DFT results

At the r2SCAN meta-GGA level, an In atom (with a share of the trapped electrons; neighbours O at 2.10, 2.11 and 2.16 Å; nearest metal Zn at 2.65 Å; 2.86 Å from the defect) at interstitial H (charge -1; as a hydroxyl; nearest metals In at 2.6 Å, In at 2.8 Å, Zn at 2.8 Å, In at 2.9 Å and Zn at 3.0 Å) in a-In–Ga–Zn–O with cation ratio In:Ga:Zn = 4:2:3 (remark: a learned potential made the glass; it may ionize in a larger cell; metals trap two of the electrons, and in HSE06 such forms are almost never as stable as charge +1) shows a change in s-orbital occupation in the atomic sphere relative to the same atom in the defect-free structure of 0.17. According to r2SCAN meta-GGA, an In atom (with a share of the trapped electrons; neighbours O at 2.20, 2.20, 2.25 and 2.31 Å; nearest metal In at 2.99 Å; 1.68 Å from the defect) at an O vacancy (charge 0; the missing O was bonded to 3 In; nearest metals In at 1.7 Å, In at 2.1 Å, In at 2.1 Å, In at 3.1 Å and In at 3.6 Å) in a-In–Ga–Zn–O with cation ratio In:Ga:Zn = 10:1:1 (remark: a learned potential made the glass) has a change in s-orbital occupation in the atomic sphere relative to the same atom in the defect-free structure of 0.14.